| compound | case | functional | remark | total electron impact ionisation cross-section at 50 eV [Å²] | total electron impact ionisation cross-section at 70 eV [Å²] | total electron impact ionisation cross-section at 100 eV [Å²] | total electron impact ionisation cross-section at 200 eV [Å²] | total electron impact ionisation cross-section at 500 eV [Å²] | total electron impact ionisation cross-section at 1000 eV [Å²] |
|---|---|---|---|---|---|---|---|---|---|
| gaseous Co(CO)(NO)(PH3) | name: carbonyl(nitrosyl)(phosphine)cobalt | binary-encounter-Bethe (BEB) theory on G0W0 levels//ωB97X-D3(BJ) | not checked against measurements; spin-contaminated | 13.9 | 15.2 | 15.4 | 13.2 | 8.43 | 5.31 |
| gaseous Cr(CO)3 | name: tricarbonylchromium | binary-encounter-Bethe (BEB) theory on G0W0 levels//ωB97X-D3(BJ) | not checked against measurements; a ground state's spin is unsure | 12.4 | 13.7 | 13.9 | 12.0 | 7.54 | 4.71 |
| gaseous YF | name: yttrium monofluoride | binary-encounter-Bethe (BEB) theory on G0W0 levels//ωB97X-D3(BJ) | not checked against measurements | 7.12 | 7.02 | 6.57 | 5.10 | 3.01 | 1.84 |
| gaseous LaH(tBu)2 | name: bis(tert-butyl)hydridolanthanum | binary-encounter-Bethe (BEB) theory on Hartree-Fock orbitals with an ωB97M-V threshold | not checked against measurements | 27.2 | 28.4 | 27.3 | 21.2 | 12.2 | 7.36 |
| gaseous Co(CO)(NO)(py) | name: carbonyl(nitrosyl)(pyridine)cobalt | binary-encounter-Bethe (BEB) theory on G0W0 levels//ωB97X-D3(BJ) | not checked against measurements; spin-contaminated | 21.4 | 23.5 | 23.7 | 20.2 | 12.7 | 7.92 |
| gaseous CuCp(OH2) | name: aqua(cyclopentadienyl)copper | binary-encounter-Bethe (BEB) theory on G0W0 levels//ωB97X-D3(BJ) | not checked against measurements | 17.9 | 19.3 | 19.3 | 16.4 | 10.4 | 6.55 |
| gaseous Ta(O)Me2 | name: dimethyloxotantalum | binary-encounter-Bethe (BEB) theory on G0W0 levels//ωB97X-D3(BJ) | not checked against measurements | 12.9 | 13.5 | 13.1 | 10.4 | 6.13 | 3.72 |
| gaseous TiS | name: titanium monosulfide | binary-encounter-Bethe (BEB) theory on G0W0 levels//ωB97X-D3(BJ) | not checked against measurements | 9.89 | 9.78 | 9.10 | 6.86 | 3.91 | 2.34 |
| gaseous TaEt | name: ethyltantalum | binary-encounter-Bethe (BEB) theory on G0W0 levels//ωB97X-D3(BJ) | not checked against measurements | 14.0 | 13.9 | 13.0 | 9.76 | 5.53 | 3.30 |
| gaseous Mo(CO)(PF3) | name: carbonyl(trifluorophosphine)molybdenum | binary-encounter-Bethe (BEB) theory on G0W0 levels//ωB97X-D3(BJ) | not checked against measurements; a ground state's spin is unsure | 15.0 | 16.2 | 16.3 | 13.7 | 8.47 | 5.25 |
| gaseous InMe2 | name: dimethylindium | binary-encounter-Bethe (BEB) theory on G0W0 levels//ωB97X-D3(BJ) | not checked against measurements | 11.2 | 11.7 | 11.2 | 8.93 | 5.33 | 3.27 |
| gaseous Mg(thd) | name: (2,2,6,6-tetramethyl-3,5-heptanedionato)magnesium | binary-encounter-Bethe (BEB) theory on G0W0 levels//ωB97X-D3(BJ) | not checked against measurements | 34.0 | 35.8 | 34.7 | 27.5 | 16.1 | 9.73 |